First-principles data

clean (111) face of CoSi₂ exposing a Si-Co-Si triple layer, reaction [C4H9S]* + Hf(NMe2)4 → NMe2* + [C4H9S]Hf(NMe2)3 (Hf(NMe2)4 = tetrakis(dimethylamido)hafnium) at a full inhibitor layer of butanethiol (bound by BuSH → C4H9S* + H*; 3.6 per nm²), A = 1.10 nm² per cell by rev-vdW-DF2//r2SCAN+rVV10 (remark: not checked against measurements; a higher saddle may lie on the way; from a constrained structure, not a true saddle; the true top may be higher) -> TS energy relative to separated reactants 2.87 eV, energy barrier with respect to the adsorbed state 3.60 eV
bare Co(0001), reaction MoCl5 → MoCl4* + Cl* at a full inhibitor layer of ethanol (bound by EtOH → C2H5O* + ½ H2; 5.4 per nm²), 1.47 nm² cell by r2SCAN+rVV10 (remark: not checked against measurements; from a constrained structure, not a true saddle; the top may be a constrained point on the way into the layer) -> TS energy relative to separated reactants -1.60 eV
methylated amorphous SiO₂ with 2.8 Si-CH₃/nm² and 1.4 OH/nm² (model of SiOCH), reaction OH* + Si(OH)(OtBu)3 → C12H27O4Si* + H2O (Si(OH)(OtBu)3 = tris(tert-butoxy)(hydroxy)silane) at a full inhibitor layer of (dimethylamino)trimethylsilane (bound by SiMe3(NMe2) + H* → SiC3H9* + C2H7N; 0.7 per nm²), A = 1.45 nm² per cell by HSE06-D3(BJ)//r2SCAN+rVV10 (remark: not checked against measurements; one patch of a glass that a learned potential made; the slab may have a lower form) -> TS energy relative to separated reactants 0.85 eV, energy barrier with respect to the adsorbed state 1.85 eV, inhibitor-induced shift in transition-state energy (inhibited minus uninhibited surface, each at its best site) 0.47 eV, E(adsorbed products) − E(separated reactants) 0.43 eV, overall reaction energy, separated reactants to separated products 0.14 eV
a-Si₃N₄ surface bearing 4.3 NH₂ groups and 4.3 NH groups per nm², reaction N-H* + Ru(EtCp)2 → N-Ru(EtCp)* + EtCpH (Ru(EtCp)2 = bis(ethylcyclopentadienyl)ruthenium) at a full inhibitor layer of (3-aminopropyl)triethoxysilane (bound by APTES → SiC9H22NO3* + H*; 1.7 per nm²), less one molecule per cell,, A = 1.16 nm² per cell by optB88-vdW//r2SCAN+rVV10 (remark: not checked against measurements; an unconfirmed saddle; its edge-sharing tetrahedra may be unusually reactive; one patch of a glass that a learned potential made; the slab has a lower form) -> TS energy relative to separated reactants 0.97 eV, energy barrier with respect to the adsorbed state 2.48 eV, inhibitor-induced shift in transition-state energy (inhibited minus uninhibited surface, each at its best site) -0.32 eV
bare tungsten(110), reaction MoCp2H2 → C10H11Mo* + H* (by C-H scission; MoCp2H2 = bis(cyclopentadienyl)dihydridomolybdenum) at a full inhibitor layer of butanethiol (bound by BuSH → C4H9S* + ½ H2; 6.1 per nm²), A = 1.48 nm² per cell by optB88-vdW//r2SCAN+rVV10 (remark: not checked against measurements; from a constrained structure, not a true saddle) -> TS energy relative to separated reactants 5.78 eV, energy barrier with respect to the adsorbed state 6.28 eV
bare copper(111), reaction Co(CO)3(NO) → Co(CO)3* + NO* at a full inhibitor layer of butanethiol (bound by BuSH → C4H9S* + ½ H2; 6.1 per nm²), A = 1.48 nm² per cell by optB88-vdW//r2SCAN+rVV10 (remark: not checked against measurements; from a constrained structure, not a true saddle; the inhibitors move aside, over an unknown barrier) -> TS energy relative to separated reactants 3.23 eV, energy barrier with respect to the adsorbed state 3.68 eV, inhibitor-induced shift in transition-state energy (inhibited minus uninhibited surface, each at its best site) 3.47 eV
(2×1)-reconstructed Si(100) with each dimer capped by one OH and one H (OH groups all on the same side of the row), reaction Ru(tmm)(CO)3 → Ru(tmm)(CO)2* + CO (Ru(tmm)(CO)3 = tricarbonyl(trimethylenemethane)ruthenium) at a full inhibitor layer of (dimethylamino)trimethylsilane (bound by SiMe3(NMe2) + H* → SiC3H9* + C2H7N; 3.4 per nm²), less one molecule per cell,, A = 1.18 nm² per cell by rev-vdW-DF2//r2SCAN+rVV10 (remark: not checked against measurements; from a constrained structure, not a true saddle) -> TS energy relative to separated reactants 1.37 eV, energy barrier with respect to the adsorbed state 2.07 eV, inhibitor-induced shift in transition-state energy (inhibited minus uninhibited surface, each at its best site) 0.20 eV
bare Ru(0001), reaction Ru(tmm)(CO)3 → C7H5O3Ru* + H* (by C-H scission; Ru(tmm)(CO)3 = tricarbonyl(trimethylenemethane)ruthenium) at a full inhibitor layer of (dimethylamino)dimethyl(octyl)silane (bound by SiMe2(nOct)(NMe2) → SiC12H28N* + ½ H2; 1.9 per nm²), less one molecule per cell,, 1.57 nm² cell by r2SCAN+rVV10 (remark: not checked against measurements; the reference layer relaxed to a lower form; the top may be a constrained point on the way into the layer) -> TS energy relative to separated reactants -0.46 eV, inhibitor-induced shift in transition-state energy (inhibited minus uninhibited surface, each at its best site) 3.17 eV
amorphous RuO₂ film on Ru(0001) bearing 3.8 OH/nm² (model of the native oxide on Ru), reaction O-[C4H12NSi]* + Hf(NMe2)4 → O-Hf(NMe2)3* + [C4H12NSi]NMe2 (Hf(NMe2)4 = tetrakis(dimethylamido)hafnium) at a full inhibitor layer of bis(dimethylamino)dimethylsilane (bound by SiMe2(NMe2)2 + H* → SiC4H12N* + C2H7N; 1.9 per nm²), A = 1.57 nm² per cell by rev-vdW-DF2//r2SCAN+rVV10 (remark: not checked against measurements; from a constrained structure, not a true saddle; its electronic state is in doubt; one patch of a glass that a learned potential made) -> TS energy relative to separated reactants 0.57 eV, energy barrier with respect to the adsorbed state 1.27 eV
Si₀.₅Ge₀.₅(100) with OH on the Si end and H on the Ge end of each dimer, placed on alternate sides of the row, reaction Ge-H* + MoO2Cl2 → Ge-MoO2Cl* + HCl, A = 1.22 nm² per cell by optB88-vdW//r2SCAN+rVV10 (remark: r2SCAN+rVV10 missed its lab check on barriers; a lower path may exist; one random arrangement of the alloy) -> TS energy relative to separated reactants 0.20 eV
bare (100) face of TiN, reaction [C6H4N3]* + Mo(CO)6 → [C6H4N3]Mo(CO)5* + CO at a full inhibitor layer of benzotriazole (bound by benzotriazole → C6H4N3* + ½ H2; 5.0 per nm²), less one molecule per cell,, A = 1.78 nm² per cell by r2SCAN+rVV10 (remark: not checked against measurements; from a constrained structure, not a true saddle) -> TS energy relative to separated reactants 3.94 eV, energy barrier with respect to the adsorbed state 4.33 eV
clean c-TaN(100), distorted, reaction HfCp2Cl2 → Hf(C5H5)Cl2* + C5H5* (HfCp2Cl2 = dichlorobis(cyclopentadienyl)hafnium), A = 1.54 nm² per cell by r2SCAN+rVV10 (remark: this method missed its lab check on barriers; a higher saddle may lie on the way; a structure isn't fully relaxed; the ideal slab's distortion is peculiar to this cell; the saddle covers only part of the step) -> TS energy relative to separated reactants -2.15 eV
amorphous HfO2 with 6.7 OH per nm², reaction O-H* + Hf(NMe2)4 → O-Hf(NMe2)3* + HNMe2 (Hf(NMe2)4 = tetrakis(dimethylamido)hafnium) at a full inhibitor layer of (dimethylamino)dimethyl(3,3,3-trifluoropropyl)silane (bound by SiMe2(C2H4CF3)(NMe2) + H* → SiC5H10F3* + C2H7N; 1.7 per nm²), 1.19 nm² cell by rev-vdW-DF2//r2SCAN+rVV10 (remark: not checked against measurements; a surface atom is drawn up, over an unknown barrier; one patch of a glass that a learned potential made; the top may be a constrained point on the way into the layer) -> TS energy relative to separated reactants 0.33 eV, inhibitor-induced shift in transition-state energy (inhibited minus uninhibited surface, each at its best site) 1.99 eV
hydroxylated hexagonal La2O3(0001), with 10.0 OH per nm², reaction HfCl4 → HfCl3* + Cl* at a full inhibitor layer of aniline (bound by aniline + OH* → C6H6N* + H2O; 3.3 per nm²), less one molecule per cell,, 1.20 nm² cell by ωB97M-V//r2SCAN+rVV10 (remark: not checked against measurements; from a constrained structure, not a true saddle; the inhibitors move aside, over an unknown barrier; the slab has a lower form; the surface has many forms, and lower ones may exist) -> TS energy relative to separated reactants -1.57 eV, energy barrier with respect to the adsorbed state 0.35 eV, inhibitor-induced shift in transition-state energy (inhibited minus uninhibited surface, each at its best site) 1.70 eV
OH-terminated amorphous Al₂O₃ (7.2 OH nm⁻²), reaction [C8H11O2Si]* + Mo(CO)6 → [C8H11O2Si]Mo(CO)5* + CO at a full inhibitor layer of trimethoxy(phenyl)silane (bound by SiPh(OMe)3 + H* → SiC8H11O2* + CH4O; 1.8 per nm²), A = 1.11 nm² per cell by optB88-vdW//r2SCAN+rVV10 (remark: not checked against measurements; one patch of a glass that a learned potential made; the slab has a lower form) -> TS energy relative to separated reactants 0.54 eV, energy barrier with respect to the adsorbed state 1.31 eV, E(adsorbed products) − E(separated reactants) 0.07 eV, overall reaction energy, separated reactants to separated products 0.22 eV
wurtzite CoO(0001) with 5.7 bridging OH per nm² (a model of native cobalt oxide), reaction MoCl5 → MoCl4* + Cl* at a full inhibitor layer of 3-hexyne (bound by hexyne + H* → C6H11*; 2.8 per nm²), less one molecule per cell,, A = 1.40 nm² per cell by optB88-vdW//r2SCAN+rVV10 (remark: not checked against measurements; this method nearly closes the oxide's gap) -> TS energy relative to separated reactants -2.78 eV, energy barrier with respect to the adsorbed state 0.03 eV, inhibitor-induced shift in transition-state energy (inhibited minus uninhibited surface, each at its best site) 1.18 eV